Simulation summary

DFT-PBEsol run on monoclinic InSc3O6 (#8) finished: formation energy = -3.08 eV per atom
r²SCAN+rVV10 run on tetragonal HfMoS5 (#107) (remark: doubtful: it includes the strain energy of another functional's geometry) finished: formation energy = -0.55 eV per atom